Calculated properties

Formula, System, Theory, Remark, "Energy difference from the polar Pca2_1 phase, E − E(Pca2_1) [meV per formula unit]"
gadolinium- and fluorine-doped tetragonal HfO2 (space group P42/nmc) with Gd on 6.25% of the cation sites and F on 3.12% of the anion sites, "zero external stress, random alloy modelled by one Hf30Gd2O62F2 SQS", PBEsol, the same calculation in r2SCAN+rVV10 missed its lab check, 62.3